Calculated properties

## CrPd<sub>6</sub>Sb (P4/mmm)
r2SCAN results
nearest neighbours (Cr–Pd): 2.77 Å
nearest neighbours (Pd–Pd): 2.77 Å
nearest neighbours (Pd–Sb): 2.81 Å

## Sr<sub>3</sub>Cu<sub>4</sub>Zn<sub>2</sub> (C2/m)
r2SCAN results
nearest neighbours (Cu–Cu): 2.46 Å
nearest neighbours (Cu–Zn): 2.49 Å
nearest neighbours (Sr–Cu): 3.24 Å

## CsNa2GaF6 (R3)
r2SCAN results
nearest neighbours (Ga–F): 1.90 Å
nearest neighbours (Na–F): 2.20 Å
nearest neighbours (Cs–F): 2.80 Å

## rubidium silver uranium selenide (Rb₂Ag₂USe₄) (C2/m, no. 12)
r2SCAN+rVV10 results
nearest neighbours (Ag–Se): 2.63 Å
nearest neighbours (U–Se): 2.85 Å
nearest neighbours (Rb–Se): 3.45 Å

## C<sub>13</sub>H<sub>8</sub>AgF<sub>3</sub>N<sub>4</sub>O<sub>3</sub>S<sub>2</sub> (P-1)
r2SCAN+rVV10 results
nearest neighbours (Ag–N): 2.13 Å

## YSc2Ru2 (P4/mbm)
r2SCAN results
nearest neighbours (Sc–Ru): 2.75 Å
nearest neighbours (Y–Ru): 2.90 Å

## Ba<sub>2</sub>BiRhO<sub>6</sub> (Fm-3m)
r2SCAN results
nearest neighbours (Rh–O): 1.97 Å
nearest neighbours (Bi–O): 2.25 Å
nearest neighbours (Ba–O): 2.99 Å

## Pd<sub>5</sub>PbSb (P4/mmm)
r2SCAN results
nearest neighbours (Pd–Sb): 2.65 Å
nearest neighbours (Pd–Pb): 2.89 Å

## SrCaMn<sub>2</sub>O<sub>6</sub> (I-42m)
r2SCAN+U results
nearest neighbours (Mn–O): 1.89 Å
nearest neighbours (Ca–O): 2.42 Å
nearest neighbours (Sr–O): 2.52 Å

## Hf2Ti2Nb3 (R-3m)
r2SCAN results
nearest neighbours (Nb–Nb): 2.82 Å
nearest neighbours (Ti–Nb): 2.86 Å
nearest neighbours (Hf–Ti): 2.89 Å

## Mg<sub>2</sub>Pd (I4/mcm)
r2SCAN results
nearest neighbours (Mg–Pd): 2.72 Å

## V<sub>3</sub>P<sub>6</sub>O<sub>20</sub> (C222<sub>1</sub>)
r2SCAN+U results
nearest neighbours (P–O): 1.48 Å
nearest neighbours (V–O): 1.88 Å

## BaZnCoF<sub>6</sub> (C2/c)
r2SCAN+U results
nearest neighbours (Zn–F): 2.03 Å
nearest neighbours (Co–F): 2.04 Å
nearest neighbours (Ba–F): 2.61 Å

## Na<sub>2</sub>Pb<sub>3</sub>PuSe<sub>6</sub> (C2/m)
r2SCAN+rVV10 results
nearest neighbours (Pu–Se): 2.83 Å
nearest neighbours (Na–Se): 2.98 Å
nearest neighbours (Pb–Se): 2.98 Å

## Ca<sub>5</sub>Ta<sub>4</sub>O<sub>15</sub> (P-3c1)
r2SCAN results
nearest neighbours (Ta–O): 1.88 Å
nearest neighbours (Ca–O): 2.39 Å

## C<sub>12</sub>H<sub>6</sub>Li<sub>2</sub>O<sub>4</sub> (P2<sub>1</sub>/c)
r2SCAN+rVV10 results
nearest neighbours (H–C): 1.08 Å
nearest neighbours (C–O): 1.26 Å
nearest neighbours (C–C): 1.37 Å
nearest neighbours (Li–O): 1.94 Å